Crystal  System  Method  d(Nb–F) [angstrom]
gaseous NbF  name: niobium monofluoride  ωB97X-D3(BJ)  1.885